First-principles data

## amorphous In-Ga oxide (In:Ga = 1:1), Ga atom (with a share of the trapped electrons; neighbours O at 1.86, 1.90, 2.01 and 2.18 Å; nearest metal In at 2.65 Å; 1.58 Å from the defect) at an O vacancy (charge 0; the missing O was bonded to 1 In and 3 Ga; nearest metals In at 1.5 Å, Ga at 1.6 Å, Ga at 2.7 Å, Ga at 2.7 Å and Ga at 3.1 Å)
LAK on r2SCAN geometries results
remark: such values missed their lab check; a learned potential made the glass; includes a lasting rearrangement of the glass; the sign means little, as η is near 1
quadrupole coupling C_Q of ⁷¹Ga: 18.4 MHz
field-gradient asymmetry η: 0.83

## a-InGaZnO4 at a low density of 5.24 g/cm³, Ga atom (bonded to 4 O; 3.95 Å from the defect) at interstitial H (charge +1; as a hydroxyl; nearest metals Zn at 2.4 Å, In at 2.6 Å, In at 2.9 Å, In at 3.1 Å and Ga at 3.2 Å)
r²SCAN results
remark: such values missed their lab check; a learned potential made the glass
quadrupole coupling C_Q of ⁷¹Ga: 18.8 MHz
field-gradient asymmetry η: 0.28

## amorphous indium gallium zinc oxide with an atomic ratio of In:Ga:Zn = 1:3:2, Ga atom (bonded to 4 O at 1.81 to 1.87 Å), quenched, defect-free, sample ID 7
r²SCAN results
remark: such values missed their lab check; a learned potential made the glass; the sign means little, as η is near 1
quadrupole coupling C_Q of ⁷¹Ga: -13.7 MHz
field-gradient asymmetry η: 0.97

## amorphous indium gallium zinc oxide with an atomic ratio of In:Ga:Zn = 3:1:1, Ga atom (bonded to 4 O; 2.92 Å from the defect) at interstitial H (charge -1; as a hydroxyl; nearest metals In at 2.7 Å, In at 2.8 Å, In at 2.9 Å, Ga at 2.9 Å and Zn at 3.1 Å)
HSE06 on r2SCAN geometries results
remark: such values missed their lab check; a learned potential made the glass; it may ionize in a larger cell; metals trap two of the electrons, and in HSE06 such forms are almost never as stable as charge +1; includes a lasting rearrangement of the glass
quadrupole coupling C_Q of ⁷¹Ga: -11.8 MHz

## amorphous indium gallium zinc oxide with an atomic ratio of In:Ga:Zn = 2:1:1, Ga atom (bonded to 4 O; 3.75 Å from the defect) at an O vacancy holding two H (charge 0; as two H on metals; the missing O was bonded to 4 In; nearest metals In at 1.9 Å, In at 2.4 Å, In at 2.6 Å, In at 3.5 Å and In at 3.6 Å)
HSE06 on r2SCAN geometries results
remark: such values missed their lab check; a learned potential made the glass; includes a lasting rearrangement of the glass
quadrupole coupling C_Q of ⁷¹Ga: 22.3 MHz

## amorphous gallium-zinc oxide (1:1 Ga:Zn), Ga atom (bonded to 4 O at 1.81 to 1.89 Å), quenched, defect-free, sample ID 2
r2SCAN with semicore states results
remark: such values missed their lab check; a learned potential made the glass
quadrupole coupling C_Q of ⁷¹Ga: 19.7 MHz

## amorphous indium-gallium oxide (2:1 In:Ga), Ga atom (bonded to 4 O; 3.48 Å from the defect) at interstitial H (charge -1; as H on metal; nearest metals In at 1.8 Å, In at 2.2 Å, Ga at 2.3 Å, In at 2.6 Å and Ga at 3.5 Å)
LAK on r2SCAN geometries results
remark: such values missed their lab check; a learned potential made the glass; usually not the lowest form at this charge
quadrupole coupling C_Q of ⁷¹Ga: 16.6 MHz

## amorphous Ga2O3, Ga atom (bonded to 5 O; 2.67 Å from the defect) at interstitial H (charge -1; as a hydroxyl; nearest metals Ga at 2.5 Å, Ga at 2.6 Å, Ga at 2.6 Å, Ga at 2.7 Å and Ga at 3.0 Å)
r²SCAN results
remark: such values missed their lab check; a learned potential made the glass; metals trap two of the electrons, and in HSE06 such forms are almost never as stable as charge +1
quadrupole coupling C_Q of ⁷¹Ga: -15.4 MHz
field-gradient asymmetry η: 0.75

## amorphous In-Ga-Zn oxide (In:Ga:Zn = 2:1:2), Ga atom (bonded to 5 O; to 4 O without the defect; 2.40 Å from the defect) at interstitial H (charge -1; as a hydroxyl; nearest metals Ga at 2.4 Å, Zn at 2.4 Å, Zn at 2.6 Å, Zn at 2.7 Å and Zn at 2.9 Å)
r²SCAN results
remark: such values missed their lab check; a learned potential made the glass; metals trap two of the electrons, and in HSE06 such forms are almost never as stable as charge +1; includes a lasting rearrangement of the glass
quadrupole coupling C_Q of ⁷¹Ga: 10.7 MHz
field-gradient asymmetry η: 0.68

## amorphous indium gallium zinc oxide with an atomic ratio of In:Ga:Zn = 1:2:1, Ga atom (bonded to 6 O; 3.80 Å from the defect) at an O vacancy holding one H (charge +1; as H on metal; the missing O was bonded to 1 In, 2 Ga and 1 Zn; nearest metals Ga at 1.8 Å, In at 2.0 Å, Ga at 2.5 Å, Zn at 2.6 Å and Ga at 3.7 Å)
r²SCAN results
remark: such values missed their lab check; a learned potential made the glass
quadrupole coupling C_Q of ⁷¹Ga: 17.0 MHz
field-gradient asymmetry η: 0.27

## amorphous gallium-zinc oxide (2:1 Ga:Zn), Ga atom (bonded to 4 O; 3.14 Å from the defect) at an O vacancy holding two H (charge +2; as one H on metal and a hydroxyl; the missing O was bonded to 3 Ga; nearest metals Ga at 1.6 Å, Ga at 2.0 Å, Ga at 2.7 Å, Ga at 3.4 Å and Ga at 3.4 Å)
HSE06 on r2SCAN geometries results
remark: such values missed their lab check; a learned potential made the glass; includes a lasting rearrangement of the glass
quadrupole coupling C_Q of ⁷¹Ga: 15.6 MHz

## amorphous indium gallium zinc oxide with an atomic ratio of In:Ga:Zn = 2:2:1, Ga atom (bonded to 4 O at 1.82 to 1.89 Å) (the lower in coupling of 2 such), quenched, defect-free, sample ID 7
r2SCAN with semicore states results
remark: such values missed their lab check; a learned potential made the glass
quadrupole coupling C_Q of ⁷¹Ga: -10.4 MHz

## amorphous In-Ga-Zn oxide (In:Ga:Zn = 2:3:1), Ga atom (bonded to 5 O; 3.80 Å from the defect) at interstitial H (charge -1; as H on metal; nearest metals Zn at 1.6 Å, Ga at 2.6 Å, Ga at 2.7 Å, Ga at 3.1 Å and Ga at 3.1 Å)
LAK on r2SCAN geometries results
remark: such values missed their lab check; a learned potential made the glass; usually not the lowest form at this charge
quadrupole coupling C_Q of ⁷¹Ga: -20.3 MHz

## amorphous indium-gallium oxide (1:2 In:Ga), Ga atom (bonded to 4 O; to 5 O without the defect; 2.31 Å from the defect) at an O vacancy holding two H (charge 0; as two H on metals; the missing O was bonded to 4 Ga; nearest metals Ga at 1.6 Å, Ga at 2.1 Å, Ga at 2.3 Å, Ga at 2.3 Å and Ga at 3.2 Å)
HSE06 on r2SCAN geometries results
remark: such values missed their lab check; a learned potential made the glass
quadrupole coupling C_Q of ⁷¹Ga: 17.8 MHz

## amorphous indium gallium zinc oxide with an atomic ratio of In:Ga:Zn = 4:2:3, Ga atom (bonded to 4 O at 1.81 to 1.87 Å), quenched, defect-free, sample ID 3
r²SCAN results
remark: such values missed their lab check; a learned potential made the glass
quadrupole coupling C_Q of ⁷¹Ga: 8.6 MHz
field-gradient asymmetry η: 0.81

## amorphous gallium-zinc oxide (1:5 Ga:Zn), Ga atom (neighbours O at 1.83, 1.83, 1.99 and 2.21 Å; H at 1.60 Å; nearest metal Zn at 2.91 Å; 1.6 Å from the defect) at an O vacancy holding one H (charge -1; as H on metal; the missing O was bonded to 2 Ga and 1 Zn; nearest metals Ga at 1.7 Å, Zn at 1.8 Å, Ga at 2.5 Å, Zn at 3.1 Å and Zn at 3.3 Å)
r²SCAN results
remark: such values missed their lab check; a learned potential made the glass; metals trap two of the electrons, and in HSE06 such forms are almost never as stable as charge +1
quadrupole coupling C_Q of ⁷¹Ga: 22.4 MHz
field-gradient asymmetry η: 0.23